crystal	symmetry	system	theory	result
MnPt2Zr	I4/mmm	neutral manganese vacancy, 32-atom supercell	PBEsol+DMFT	largest screened d-shell local moment in the paramagnetic phase 3.834 Bohr magnetons; largest instantaneous d-shell magnetic moment 3.935 Bohr magnetons
Al5NiPt2Ru2	P4/mmm	neutral ruthenium vacancy, 40-atom supercell	PBEsol+DMFT	largest screened d-shell local moment in the paramagnetic phase 0.080 Bohr magnetons; largest instantaneous d-shell magnetic moment 1.363 Bohr magnetons
Nb6FeSn2	P31m	Sb substituting for Sn, 1 in 6	PBEsol+DMFT	largest screened d-shell local moment in the paramagnetic phase 0.176 Bohr magnetons; largest instantaneous d-shell magnetic moment 1.793 Bohr magnetons
Fe2Te	P-3m1	In substituting for Fe (10-fold site), 1 in 16	PBEsol+DMFT	largest screened d-shell local moment in the paramagnetic phase 2.442 Bohr magnetons; largest instantaneous d-shell magnetic moment 2.683 Bohr magnetons
Ga5LaRh	P4/mmm	zinc-on-gallium substitution (12-fold site), 1/20 substitution	PBEsol+DMFT	largest screened d-shell local moment in the paramagnetic phase 0.055 Bohr magnetons; largest instantaneous d-shell magnetic moment 1.167 Bohr magnetons
GaNi3Te2	P63/mmc	two-dimensional (2D) nanosheet, 4 ML	PBEsol+DMFT	largest screened d-shell local moment in the paramagnetic phase 0.088 Bohr magnetons; largest instantaneous d-shell magnetic moment 0.999 Bohr magnetons; quasiparticle mass enhancement 1.311
Mg2Ni3As	R-3m	Zn substituting for Ni, 1 in 12	PBEsol+DMFT	largest screened d-shell local moment in the paramagnetic phase 0.071 Bohr magnetons; largest instantaneous d-shell magnetic moment 0.939 Bohr magnetons
Fe5Co3NiPd	Cm	-	PBEsol+DMFT	largest screened d-shell local moment in the paramagnetic phase 2.576 Bohr magnetons; largest instantaneous d-shell magnetic moment 2.779 Bohr magnetons
YCoBN	P4/nmm	-	PBEsol+DMFT	largest screened d-shell local moment in the paramagnetic phase 0.114 Bohr magnetons; largest instantaneous d-shell magnetic moment 1.422 Bohr magnetons
MgTiZn	P4/nmm	-	PBEsol+DMFT	largest screened d-shell local moment in the paramagnetic phase 0.246 Bohr magnetons; largest instantaneous d-shell magnetic moment 1.722 Bohr magnetons; quasiparticle mass enhancement 1.195
(001) CrHfP surface	Pnma	14.9-Å-thick slab	PBEsol+DMFT	largest screened d-shell local moment in the paramagnetic phase 0.952 Bohr magnetons; largest instantaneous d-shell magnetic moment 2.151 Bohr magnetons; quasiparticle mass enhancement 1.633
AlCa2MnO5	Cm	tin-on-aluminum substitution, 1/4 substitution	PBEsol+DMFT	largest screened d-shell local moment in the paramagnetic phase 4.259 Bohr magnetons; largest instantaneous d-shell magnetic moment 4.342 Bohr magnetons
AlAsNi5	P4/mmm	neutral aluminum vacancy, 28-atom supercell	PBEsol+DMFT	largest screened d-shell local moment in the paramagnetic phase 0.146 Bohr magnetons; largest instantaneous d-shell magnetic moment 0.998 Bohr magnetons
gupeiite (triiron silicide)	-	palladium-on-iron substitution (next to 8 Fe), 8.33% Pd doping	PBEsol+DMFT	largest screened d-shell local moment in the paramagnetic phase 2.290 Bohr magnetons; largest instantaneous d-shell magnetic moment 2.574 Bohr magnetons
tetragonal rutile vanadium dioxide	-	-	PBEsol+DMFT	largest screened d-shell local moment in the paramagnetic phase 0.648 Bohr magnetons; largest instantaneous d-shell magnetic moment 1.572 Bohr magnetons; quasiparticle mass enhancement 2.034
Hf5MnFe4	P4/mmm	-	PBEsol+DMFT	largest screened d-shell local moment in the paramagnetic phase 0.641 Bohr magnetons; largest instantaneous d-shell magnetic moment 1.965 Bohr magnetons; quasiparticle mass enhancement 1.509